quartz (O2Si) [P3_221, No. 154], defect pair of P on the Si site and Mg on the Si site (P_Si–Mg_Si), net charge -1 e
functional: r²SCAN
Bader atomic charge at a single O site (distance to defect centre: 3.0 Å): -1.58 e
Bader atomic charge at a single O site (distance to defect centre: 3.1 Å): -1.61 e
Bader atomic charge at a single Si site (distance to defect centre: 3.4 Å): 3.23 e
Bader atomic charge at a single Si site (distance to defect centre: 3.5 Å): 3.20 e
Bader atomic charge at a single Si site (distance to defect centre: 3.8 Å): 3.23 e
Bader atomic charge at a single Si site (distance to defect centre: 3.9 Å): 3.21 e

monoclinic HfO2 [P2_1/c, No. 14], S on the O site (S_O), charge 0, on the O site with 3 Hf at 2.04 to 2.14 Å, atom: O with 4 Hf at 2.08 to 2.26 Å, 4.3 Å from the defect
functional: r²SCAN
net Bader charge on O in the ground state: -1.34 e
shift in the QTAIM atomic charge of O from its value in the defect-free crystal: 0.01 e

bare α-Al2O3(0001), surface O atom (bonded to 3 Al, and to Ti of the adsorbate; 0.1 Å below the adsorbate-free surface's top heavy atom; O-Al 1.79 to 1.98 Å, O-adsorbate Ti 2.19 Å) beside intact adsorbed TiCl4, coverage 0.73 per nm²
functional: r2SCAN on r2SCAN+rVV10 geometries
remark: partly dissociated, with a bond stretched by over 18%
net Bader charge of the oxygen atom in the ground state: -1.57 e
QTAIM charge of O in the presence of the core hole, including the hole's charge: -0.94 e

GaInO4Zn [P2/m, No. 10], Pt on the Ga site (Pt_Ga), -1 charge state, Ga and Zn arranged in ordered rows
functional: r²SCAN
average net Bader charge of 2 oxygen atoms at a distance of 2.0 Å from the defect centre: -1.18 e
average net Bader charge of 2 oxygen atoms at a distance of 2.1 Å from the defect centre: -1.17 e
Bader atomic charge at a single O site (distance to defect centre: 2.7 Å): -1.27 e
average net Bader charge of 2 zinc atoms at a distance of 2.9 Å from the defect centre: 1.33 e
average net Bader charge of 2 zinc atoms at a distance of 3.0 Å from the defect centre: 1.34 e
Bader atomic charge at a single Ga site (distance to defect centre: 3.2 Å): 1.93 e

pristine Pt(111), O atom (in CO; bonded to C) of the adsorbed product of the step Mo(CO)6 → Mo(CO)5* + CO*, adsorbate coverage of 0.94 per nm²
functional: r2SCAN on r2SCAN+rVV10 geometries
remark: the program warned about the relaxation's electronic state; the product may have lower forms
net Bader charge of the oxygen atom in the ground state: -1.07 e
QTAIM charge of O in the presence of the core hole, including the hole's charge: -0.71 e
increase in the adsorbate's Bader electron population with the core hole (an overestimate of the charge transfer): 0.90

anatase O2Ti, defect pair of the H interstitial and N on the O site (H_i–N_O), net charge 0 e
functional: r²SCAN
average net Bader charge of 2 oxygen atoms at a distance of 3.3 Å from the defect centre: -1.17 e
Bader atomic charge at a single Ti site (distance to defect centre: 3.5 Å): 2.32 e